CoPS (Pca21) by WC → conduction-band effective mass 2.46 m0
BeCuGaSe3 (Cc), +1% biaxial strain in the (001) plane by PBEsol → conduction-band effective mass 0.11 m0
InGaSSe (R3m), -0.8% biaxial strain in the (0001) plane by rVV10 (remark: doubtful: the gap is so narrow that the bands may be inverted) → conduction-band effective mass 0.08 m0
Cs3RbS2 (P-4m2) by HSE06 → conduction-band effective mass 0.36 m0
δ-GaSe, +1.5% shear strain between [1-100] and [11-20] by GAM → conduction-band effective mass 0.13 m0 [experimental value: unstrained GaSe (hexagonal, P63/mmc): electron mass 0.5 m_e (in the basal plane)]
C6H8As2 (P2_1/c), at 4 GPa by r2SCAN → conduction-band effective mass 0.40 m0
ZrHf3Se8 (R-3m) by r2SCAN+rVV10 → conduction-band effective mass 0.40 m0
Cs3ClBr2 (P-3m1) by LDA → conduction-band effective mass 0.34 m0
Tl2GeClBr3 (Immm) by PBEsol → conduction-band effective mass 0.14 m0
Lu3Cu3SeS5 (P31m) by r2SCAN → conduction-band effective mass 0.73 m0
Na2Sb2SeS3 (R-3m) by r2SCAN → conduction-band effective mass 0.24 m0
LaYO3 (Imma), +2% biaxial strain in the (100) plane by r2SCAN → conduction-band effective mass 0.75 m0